According to r2SCAN with HSE06 band edges, interstitial Co in rutile TiO2 (P42/mnm) (remark: a lower state may be missing) has a zero-phonon line (ZPL) for hole capture at q = +2 of 2.22 eV, a reorganisation energy λ for hole capture by a centre of charge +2 of 0.93 eV, an average vibrational quantum for hole capture by a center of charge +2 of 66 meV, a Huang–Rhys factor (lower bound) for hole capture in the +2 charge state of 14.1, a classical barrier for nonradiative hole capture in charge state +2 of 0.44 eV and an emission FWHM at 300 K for hole capture in charge state +2 of 0.63 eV.
At the HSE06 level, cubic AlZrNi2 (No. 225) (remark: not checked against measurements; the lattice has imaginary phonons at 295 K in one or more functionals; this method has a lower state, which isn't used) shows a resistivity–mean free path product, constant-λ approximation of 9.97 ×10⁻¹⁶ Ω m².
According to PBEsol, vacancy-mediated aluminum diffusion on the niobium sublattice in cubic Nb (No. 229) (path: the lowest for long-range travel) (remark: a rival form or path lies close; an unconfirmed saddle; this method missed its lab check) has a migration volume (positive if pressure raises the barrier) of 1.5 Å3.
At the HSE06 level, Al on Hf's site next to a vacancy of O in HfZrO4 (Pc) (polar orthorhombic phase, Hf and Zr in alternate (001) planes, charge +2, spin 1/2, on the O site with 2 Hf and 2 Zr at a mean 2.19 Å, about C1 symmetry, nucleus: O with 2 Hf at 2.05 to 2.25 Å and 1 Zr at 2.10 Å, 2.62 Å from the atom with the most spin) shows a principal component of A(¹⁷O) with the smallest absolute value of -4.39 MHz, an intermediate-magnitude principal value of the ¹⁷O hyperfine tensor of -4.68 MHz, a principal component of A(¹⁷O) with the largest absolute value of -38.5 MHz and a core correction A_1c to the ¹⁷O Fermi-contact hyperfine coupling of 9.50 MHz.
According to r2SCAN ΔSCF on r2SCAN+rVV10 geometries, an N atom (bonded to 2 C and Zr; one of 3 alike) of intact adsorbed Zr(NMe2)4 on a-SiO2 (4.1 OH/nm²) (at a coverage of 0.69/nm²) (remark: not checked against measurements; one small patch, and a learned potential made the glass; the surface is metastable, as it has a lower form; at best metastable, as a reacted form is lower) has a ΔE_b(N 1s) vs. gas-phase Zr[N(CH3)2]4 (N bonded to 2 C and Zr) of -0.05 eV, an initial-state contribution to the N 1s core-level shift relative to N bonded to 2 C and Zr in gas-phase Zr(NMe2)4 of 0.57 eV and a final-state (screening) part of the N 1s shift (relative to N bonded to 2 C and Zr in gaseous Zr(NMe2)4) of -0.62 eV.
At the r2SCAN + dilute-defect thermodynamics level, a vacancy on the nickel sublattice in cubic NiSi2 (No. 225) (remark: this method missed its lab check on diffusion in compounds; which defect holds an off-stoichiometry is unsure) shows an E_f^eff (300 °C, stoichiometric) of 0.61 eV, an apparent defect formation energy at 300 °C, 0.2 at.% excess Ni of 1.51 eV and an apparent defect formation energy at 300 °C, 0.2 at.% excess Si of 0.02 eV.
At the rev-vdW-DF2 level, CH3 adsorbed on Hf/N-terminated HfN(100) (remark: the program warned about an electronic state) shows a shortest adsorbate-to-substrate C–Hf bond distance of 2.29 angstrom and an intra-adsorbate C–H bond length of 1.11 angstrom.
According to r2SCAN+rVV10, the reaction S(surface) + 2 H2O(g) → 2 O(surface) + H2S(g) + H2(g) on monolayer MoS2, after replacing 2.9 S per nm² by 2 O each (1.40 nm² cell) (remark: not checked against measurements; a rebuilt layer, which a real surface needn't reach; this coverage is unstable against its neighbours, or a lower structure was missed) has a coverage-averaged reaction energy, 0 → this coverage of 3.02 eV and a mean energy of reaction for raising the coverage from 0.7 per nm² to this value of 3.01 eV.
According to HSE06-D3(BJ)//r2SCAN+rVV10, a full inhibitor layer of butylphosphonic acid (bound by BuPO3H2 + OH* → PC4H10O3* + H2O) on amorphous WO3 with an OH density of 4.1 nm⁻², as a model of native W oxide (1.46 nm² surface unit cell, packing density 1.4 molecules/nm²) (remark: r2SCAN+rVV10 missed its lab check on layers' densities and losses; one more molecule would fit; one patch of a glass that a learned potential made) has a mean ΔE_rxn per molecule of -1.26 eV and a reaction energy for reinstating the most weakly bound molecule in the layer of -1.28 eV.
At the optB88-vdW//rev-vdW-DF2 level, the reaction CCN* → C2* + N* on Si-terminated NbSi2(10-12) (remark: the same calculation in rev-vdW-DF2 missed its lab check; the surface itself rearranges) shows a transition-state energy relative to the adsorbed reactant of 1.13 eV.
According to PBEsol, rutile-phase TiO2 with 1 substitutional Hf on the Ti sublattice per 8-formula-unit supercell ((110) layer lattice-matched to MoO2 by in-plane strain, Cm symmetry, axes labeled as in ideal rutile with a no longer than b) (remark: the same calculation in PBEsol on the r2SCAN+rVV10 structure missed its lab check; for one orientation of the dopants) has an ε_∞,aa of 6.12, an ion-clamped dielectric constant along b of 6.12 and an ε_∞ along c of 7.65.
According to LAK on r2SCAN geometries, an O atom (bonded to 3 Ga; 2.89 Å from the defect) at an O vacancy (charge 0; the missing O was bonded to 3 Ga; nearest metals Ga at 1.4 Å, Ga at 1.5 Å, Ga at 2.3 Å, Ga at 3.2 Å and Ga at 3.6 Å) in glassy Ga2O3 (remark: such values missed their lab check; a learned potential made the glass) has a nuclear quadrupole coupling constant C_Q of ¹⁷O of 3.61 MHz.
According to LAK on r2SCAN geometries, an O atom (bonded to 1 Ga and 3 Zn; to 1 Ga and 2 Zn without the defect; 2.20 Å from the defect) at an O vacancy (charge +2; the missing O was bonded to 2 In and 2 Zn; nearest metals Zn at 2.0 Å, In at 2.2 Å, In at 2.5 Å, Zn at 2.6 Å and Ga at 3.1 Å) in amorphous InGaZnO4 (remark: such values missed their lab check; a learned potential made the glass; includes a lasting rearrangement of the glass) has a nuclear quadrupole coupling constant C_Q of ¹⁷O of 1.78 MHz.
According to r2SCAN on HSE06 geometries, the germanium-carbon pair (Ge_Si–C_N) in β-Si3N4 (No. 176) (charge 0, spin 1/2, on the N site with 3 Si at a mean 1.73 Å, about Cs symmetry, nucleus: N with 3 Si at 1.73 Å, 2.88 Å from the atom with the most spin, mean of 2 alike) (remark: in a test radical the isotropic part was over 25% off the all-electron value) has an a_iso(¹⁴N) of 2.45 MHz and a ¹⁴N anisotropic hyperfine constant b (A∥ = a + 2b) of 0.88 MHz.
According to PBE0-D3(BJ), the gas-phase reaction Zr(NMe2)3(NiPr2) → Zr(NHiPr)(NMe2)3 + propene (remark: not checked against measurements) has a ΔH(298 K) of reaction of 82.7 kJ mol⁻¹ and a reaction entropy ΔS_r (298 K, 1 bar) of 198 J/(mol K).
According to DD-RSH-CAM, Ir on Ga's site in zinc-blende GaAs (F-43m) has an emission FWHM at 300 K for hole capture in charge state -1 of 0.23 eV.